Simulation summary

r2SCAN+rVV10 gives Li₄ZnGe₂Te₃S₄ (space group #5) a volume of 23.4 Å³/atom. r2SCAN+rVV10 gives a (102) slab of BeGa₂Te₄ (space group #82) a surface energy of 0.55 J/m2.